With r²SCAN on r²SCAN+rVV10 geometries, we obtain for a surface O atom (bonded to 2 Si, and to Hf of the adsorbate; 0.7 Å below the adsorbate-free surface's top heavy atom) beside intact adsorbed Hf(NEtMe)4 on non-crystalline SiO$_{2}$ carrying 4.1 OH per nm² of surface (adsorbed at a surface density of 0.69 × 10¹⁴ per cm²) (remark: one small patch, and a learned potential made the glass; the surface is metastable, as it has a lower form; at best metastable, as a reacted form is lower) a Q$_{Bader}$ of O (ground state) of -1.59 e and a Bader atomic charge q(O) in the core-hole final state, hole charge counted of -0.93 e.

With r2SCAN meta-GGA, we obtain for the chlorine-oxygen pair (Cl$_\text{O}$–O$_\text{i}$) in α-Al$_{2}$O$_{3}$ in No. 167 (in the q = -1 charge state) a Bader atomic charge at a single O site (distance to defect centre: 0.2 Å) of -1.66 e, a Bader atomic charge at a single Al site (distance to defect centre: 1.6 Å) of 2.50 e, a Bader atomic charge at a single Al site (distance to defect centre: 1.8 Å) of 2.50 e, a Bader atomic charge at a single O site (distance to defect centre: 2.0 Å) of -1.66 e, a Bader atomic charge at a single Al site (distance to defect centre: 2.0 Å) of 2.52 e and a Bader atomic charge at a single Al site (distance to defect centre: 2.1 Å) of 2.51 e.

With r²SCAN on r²SCAN+rVV10 geometries, we obtain for a surface O atom (bonded to 3 Hf, and to Hf of the adsorbate; 1.1 Å below the adsorbate-free surface's top heavy atom) beside intact adsorbed Hf(NMe2)4 on hydroxyl-covered monoclinic HfO$_{2}$($\bar{1}$11) with OH densities of 2.3 nm⁻² (terminal) and 2.3 nm⁻² (bridging) (adsorbed at a surface density of 0.76 × 10¹⁴ per cm²) (remark: at best metastable, as a reacted form is lower) a Q$_{Bader}$ of O (ground state) of -1.36 e and a Bader atomic charge q(O) in the core-hole final state, hole charge counted of -0.83 e.

Calculations on a surface O atom (bonded to 3 Zn, and to Si of the adsorbate; 1.5 Å below the adsorbate-free surface's top heavy atom) beside intact adsorbed SiH2I2 on InGaZnO$_{4}$ (amorphous, bare surface) (adsorbed at a surface density of 0.86 × 10¹⁴ per cm²) with r²SCAN on r²SCAN+rVV10 geometries (remark: one small patch, and a learned potential made the glass; at best metastable, as a reacted form is lower) yield a Q$_{Bader}$ of O (ground state) of -1.48 e and a Bader atomic charge q(O) in the core-hole final state, hole charge counted of -0.91 e.

Calculations on the yttrium-hydrogen pair (Y$_\text{Ti}$–H$_\text{i}$) in anatase (TiO$_{2}$) (charge 0, atom: O with 1 H at 0.97 Å, 2 Ti at 2.15 to 2.16 Å and 1 Y at 2.29 Å, 1.0 Å from the defect) with r2SCAN meta-GGA yield a QTAIM atomic charge of O in the ground state of -1.35 e and a change in O Bader charge relative to the perfect crystal of -0.19 e.

Calculations on a surface O atom (bonded to Zn, and to W of the adsorbate; 0.5 Å above the adsorbate-free surface's top heavy atom) beside the adsorbed product of the step O-H* + WF6 → O-WF5* + HF on hydroxylated wurtzite ZnO(0001) (5.6 bridging OH/nm²) (adsorbed at a surface density of 0.92 × 10¹⁴ per cm²) with r²SCAN on r²SCAN+rVV10 geometries (remark: the slab has an unscreened polarization field; the product may have lower forms) yield a Q$_{Bader}$ of O (ground state) of -1.03 e.

Calculations on an O atom (in C5MoO5; bonded to C; O-C 1.14 Å) of reacted Mo(CO)6 (split into C5MoO5 (on Si) and CO (on Si)) on clean Si(100)-p(2×2) surface with asymmetric dimers (adsorbed at a surface density of 0.85 × 10¹⁴ per cm²) with r²SCAN on r²SCAN+rVV10 geometries (remark: other products may be lower; less sure, as electrons probably drifted into a level that the hole pulls down) yield a Bader atomic charge q(O) in the core-hole final state, hole charge counted of -0.69 e and a number of electrons gained by the adsorbate on core-hole formation from Bader analysis, which overestimates the charge transfer of 0.41.

With r²SCAN on r²SCAN+rVV10 geometries, we obtain for an O atom (bonded to H and C, and to Ti of the surface; donating an H bond to N) of intact adsorbed iPrOH on bare TiN(100) (coverage 0.86 per nm²) (remark: the hole is probably overscreened in this small cell) a Bader atomic charge q(O) in the core-hole final state, hole charge counted of -0.85 e and a number of electrons gained by the adsorbate on core-hole formation from Bader analysis, which overestimates the charge transfer of 0.49.